Calculated properties

an O vacancy in amorphous In-Ga-Zn oxide (In:Ga:Zn = 1:1:4), 156-atom sample no. 2, Fermi level at the conduction band minimum, against ½O2; HSE06 (relaxed in HSE06) (remark: a learned potential made the glass; not checked against measurements; corrected for the glass's own relaxation); E_f + Em (lowest formation energy, long-range migration barrier), q = +2 3.58 eV
tetragonal ZrO₂ (P42/nmc), coherent with the (101) plane of the polar phase at +1% biaxial strain, in its own most stable orientation; r2SCAN (remark: not checked against measurements); average high-frequency dielectric constant ε∞ 5.06
amorphous hydrogenated silicon nitride (SiN:H) with 20 atomic percent hydrogen (simulation cell Si₄₄N₆₂H₂₆), reaction Si-N + CH3OH → Si-OCH3 + H-N of one molecule with one Si-N bond, at one 1.79 Å bond picked for a low transition state, with the attacked Si bonded to 1 H and 3 N, and the leaving N to 1 H and 2 Si at angles of 119° and 126° to the bond; r2SCAN on r2SCAN+rVV10 geometries (remark: barely checked against measurements; the glass is a bond-switching model; probably about 0.2 eV too low, to judge by coupled cluster on molecules); E_act with respect to the molecule's most favorable state next to the bond 0.36 eV
Si(100) (2×1) reconstructed surface with every dimer atom capped by one Cl, tricarbonyl(2,3-dimethylbutadiene)ruthenium adsorbed, A = 1.18 nm² per cell; r2SCAN+rVV10 (remark: not checked against measurements); energy of molecular adsorption, with negative values meaning bound -0.53 eV
amorphous SiO₂ with 4.1 OH per 100 Å² of surface, (1,3-cyclohexadiene)(p-cymene)ruthenium adsorbed on a full inhibitor layer of (dimethylamino)trimethylsilane (bound by SiMe3(NMe2) + H* → SiC3H9* + C2H7N; 2.8 per nm²), A = 1.45 nm² per cell; optB88-vdW//r2SCAN+rVV10 (remark: not checked against measurements; one patch of a glass that a learned potential made; the slab has a lower form); energy of molecular adsorption, with negative values meaning bound -0.99 eV
the gas-phase reaction Mo(OtBu)6 → Mo(OtBu)5 + OtBu; ωB97M(2)//PBE0-D3(BJ) (remark: not checked against measurements); BDE_298 211.1 kJ/mol
Gd/Nb co-doped tetragonal HfO₂ (P42/nmc) with 3.12% Gd and 3.12% Nb on the cation sites, unstressed, disorder represented by a single Hf₃₀GdNbO₆₄ quasirandom cell; HSE06 on r2SCAN+rVV10 geometries (remark: the same calculation in r2SCAN+rVV10 missed its lab check); ΔE relative to the polar Pca2_1 phase 62.4 meV per formula unit
reaction Ru(EtCp)(dmpd)* → Ru(cyclo[C(CHCH3)CHCHCHCH])(dmpd)* + H* on Ru(0001) precovered with 0.6 dmpd per nm², 1.59 nm² cell, dmpd: 2,4-dimethylpentadienyl; RPBE//rev-vdW-DF2 (remark: the reactant is unbound in this method, so this means little); ETS − EIS, with the adsorbed reactant as initial state 0.65 eV
CaIr2Ge2 [I4/mmm], r2SCAN structure; PBEsol; areal ballistic conductance for transport normal to the (001) plane 0.485 ×10¹⁵ S/m²; areal ballistic conductance for transport normal to the (100) plane 0.360 ×10¹⁵ S/m²; areal ballistic conductance for transport normal to the (110) plane 0.346 ×10¹⁵ S/m²; areal ballistic conductance for transport normal to the (101) plane 0.378 ×10¹⁵ S/m²; areal ballistic conductance for transport normal to the (111) plane 0.357 ×10¹⁵ S/m²
the transition state of the gas-phase reaction CH3CH2OH + SiH(OSiH3)3 → H2 + Si(OSiH3)3(OCH2CH3), singlet path; second reactant: a molecular model of a hydride; surface modeled: silica; ωB97X-D3(BJ); breaking H–O bond length 1.09 angstrom; Mayer bond order (MBO) of the H–O bond being broken 0.56; breaking Si–H bond length 1.86 angstrom; Mayer bond order (MBO) of the Si–H bond being broken 0.45; forming-bond distance r(H–H) 1.21 angstrom; Mayer bond order of the nascent H–H bond 0.34
gas-phase dissociative ionization e⁻ + SnH2(OMe)2 → SnH2(OMe) + OCH3⁺ (rearranged) + 2 e⁻; r2SCAN-D4//ωB97X-D3(BJ) (remark: not checked against measurements); thermochemical onset at 0 K 10.51 eV
gas-phase reaction GeI → Ge + I; a collision-limit estimate on ωB97M(2)//PBE0-D3(BJ) (remark: not checked against measurements; spin-orbit coupling is treated only roughly); maximum possible log10 k∞ at 200 °C, k∞ in s⁻¹ -15.5; maximum possible log10 k∞ at 300 °C, k∞ in s⁻¹ -10.3; maximum possible log10 k∞ at 400 °C, k∞ in s⁻¹ -6.6
aqueous cleavage of the Si-N bond of Si(NH2)3-NHSiH3 (a cluster model of silicon nitride) by water (helped by NH4⁺), 3 additional explicit H₂O, etchant at 1 mol L⁻¹, associative reaction path; LC-ωPBE-D3(BJ)/SMD//B3LYP-D4 (remark: this method missed its lab check); ΔG(isolated reactants → H-transfer TS4) at 25 °C 11.5 kJ/mol; Gibbs free energy change from the separated reactants to the fourth intermediate (an adduct) at 25 °C 4.9 kJ/mol; G_rel (TS5, H transfer, 25 °C, zero at separated reactants) 13.8 kJ/mol; G(fifth intermediate, adduct) − G(separated reactants) at 25 °C 2.7 kJ/mol; TS6 Gibbs energy vs. free reactants (Si-N bond rupture, 25 °C) 8.8 kJ/mol; product-complex free energy at 25 °C, referenced to the free reactants -71.5 kJ/mol
MoS₂ monolayer, recoil ejection of S from the surface, kick 50° from the outward normal at a random open azimuth to the S atom, which has 3 S-Mo bonds to the surface and is outermost, 1.40 nm² cell at 0 K; r2SCAN (remark: not checked against measurements); energy to remove a neutral S atom to infinity without relaxation 6.03 eV
amorphous In-Ga-Zn oxide (In:Ga:Zn = 1:2:1), O atom (bonded to 1 In and 3 Ga at 1.92 to 2.26 Å), defect-free, quenched sample 1; HSE06 on r2SCAN geometries (remark: such values missed their lab check; a learned potential made the glass); C_Q(¹⁷O) 2.10 MHz
one Cu atom on free-standing pristine monolayer 1H-MoS2, at 6% biaxial tension, where it lands, in a periodic sheet of 81 atoms; r2SCAN+rVV10 (remark: the spin state depends on the k-mesh); HOMO energy referenced to vacuum at the atom-bearing face -5.20 eV; E_LUMO − E_vac (atom side) -5.05 eV
Ga₂O₃ (amorphous), O atom (bonded to 3 Ga; 3.59 Å from the defect) at interstitial H (charge -1; as H on metal; nearest metals Ga at 1.6 Å, Ga at 1.7 Å, Ga at 2.5 Å, Ga at 2.6 Å and Ga at 3.2 Å); r2SCAN (remark: such values missed their lab check; a learned potential made the glass; usually not the lowest form at this charge); C_Q(¹⁷O) 5.04 MHz; electric field gradient asymmetry parameter 0.61
O vacancy filled by one H in amorphous In-Ga-Zn oxide, In:Ga:Zn atomic ratio 3:2:1, mean over 5 sites with 2 In + 1 Ga + 1 Zn around the site, Fermi level at the conduction band minimum, against ½O2 and ½H2; HSE06 (remark: a learned potential made the glass; not checked against measurements); energy of formation for charge state +1 3.21 eV
monoclinic HfO2 [P21/c], F on O's site next to a vacancy of O, on the O site with 3 Hf neighbours at a mean 2.08 Å and the O site with 3 Hf neighbours at a mean 2.08 Å, net spin 1 μB at charge +2 and 0 μB at charge +1, in a metastable form at charge +1; r2SCAN (remark: the pair isn't bound at some charges; the host also self-traps holes; such values missed their lab check); FWHM at 0 K of the luminescence from hole capture by a centre of charge +1 0.48 eV
the reaction Mo(acac)3(g) + 9/2 N2H4(g) → Mo(s) + 9 HCN(g) + 6 CO(g) + 15 H2(g), acac: acetylacetonate; ωB97M(2) with measured sublimation enthalpies (remark: the same calculation in ωB97M-V missed its lab check); ΔrH(298 K) 13.91 eV
amorphous In-Ga-Zn oxide (In:Ga:Zn = 1:3:2), Ga atom (bonded to 5 O; 3.84 Å from the defect) at an O vacancy (charge 0; the missing O was bonded to 1 Ga and 3 Zn; nearest metals Zn at 1.4 Å, Ga at 1.6 Å, Zn at 2.0 Å, Zn at 2.0 Å and Ga at 3.1 Å); r2SCAN (remark: not checked against measurements; a learned potential made the glass; with the core hole its sign may differ); initial-state gallium 1s core-electron binding energy minus its mean value in the film without defects -0.09 eV; Ga 1s BE shift (initial state only, same atom, defective minus pristine) -0.06 eV
gas-phase dissociation Ir(NMe2)3 → Ir(NMe2)2 + NMe2; PBE0-D3(BJ)//ωB97X-D3(BJ) (remark: not checked against measurements); ΔE_diss(0 K) 2.95 eV
W(110) with 3.5 Br per nm² on its terrace, etch step *WBr + *Br → WBr2(g) (the W is an adatom, and takes Br from the terrace), 1.13 nm² cell; RPBE//r2SCAN+rVV10 (remark: not checked against measurements; a higher saddle may lie on the way; its electronic state is in doubt); activation energy 0.62 eV
β-ZrF₄(1̄11) slab, reaction Zr* + 4 F* + C2H6(g) → Zr vacancy + ZrF3(C2H5)(g) + HF(g) at a top Zr atom (originally bonded to 6 F), surface area of 1.80 nm² per cell; r2SCAN+rVV10 (remark: this method missed its lab check on which materials etch); overall reaction energy per atom removed 5.18 eV